Computed values

With r2SCAN with semicore states, we obtain for an O atom (bonded to 2 Ga and 1 Zn at 1.83 to 1.94 Å) in amorphous InGaZnO4 with a low mass density of 4.75 g cm⁻³ (defect-free, melt-quenched sample 3) (remark: such values missed their lab check; a learned potential made the glass) a quadrupole coupling C_Q of ¹⁷O of 4.56 MHz.